Computed values

Formula; Symmetry; Functional; d_min(Cl–first shell) [Å]; Largest Cl–ligand distance in the first coordination shell [Å]
PbN3Cl; P21/m; r²SCAN; 2.941; 3.528